Computed values

| Formula | Space group | Method | Theoretical VBM–CBM gap [eV] | observed |
|---|---|---|---|---|
| cubic LaCoO3 | Pm-3m | PBEsol | 0.0 | LaCoO3 (perovskite, R-3c): band gap 0.5 eV (low-spin state, t2g to eg gap) |